H4CoO2BrCl in Cm, AFM, alternating (110) planes | HSE06 | magnetic moment: 0.00 μ_B/atom